DFT results

a free-standing (001) film of 8 cation layers cut from polar orthorhombic (Pca21) ZrO2, polar axis c, with 2 H2O taken up on each face per 27 Å² cell, faces named by its polarization as cut
functional: HSE06 on r2SCAN+rVV10 geometries
remark: not checked against measurements
energy of the crystal that it was cut from relative to the bulk monoclinic (P21/c) phase: 62.7 meV per cation

unsupported (110) nanosheet comprising 6 cationic layers of t-HfO₂ (P42/nmc), 1 O removed from each face of the 26 Å² slab cell with 2 Cl added for each one, indexed using cell edges of 3.6, 3.6 and 5.2 Å
functional: PBEsol on r2SCAN+rVV10 geometries
remark: not checked against measurements
energy of the crystal that it was cut from relative to the bulk monoclinic (P21/c) phase: 134.8 meV per cation

unsupported (011) nanosheet comprising 8 cationic layers of orthorhombic Pca21-Hf₀.₅Zr₀.₅O₂, polar axis [001], Hf planes alternating with Zr planes, NH-for-O substitution at a coverage of 3 per 37 Å² on each surface
functional: LDA on r2SCAN+rVV10 geometries
remark: not checked against measurements
energy of the crystal that it was cut from relative to the bulk monoclinic (P21/c) phase: 43.3 meV per cation